Computed values

r2SCAN predicts that vacancy-compensated, anion-doped Pca2₁ ZrO₂ with C on 1.56% of anion sites and 1.56% of O sites empty (zero external stress, Zr₃₂CO₆₂ periodic cell, one domain, index 1 for the long axis and 3 for the polar axis, pointing along P relative to fluorite) (remark: not checked against measurements) has a d33 piezoelectric coefficient of -0.8 pm/V, a d31 piezoelectric coefficient of -3.2 pm/V, a d32 piezoelectric coefficient of -2.6 pm/V, a d15 piezoelectric coefficient of -2.4 pm/V, a d24 piezoelectric coefficient of 11.4 pm/V and a d33,f with in-plane substrate clamping, along c of -2.56 pm/V.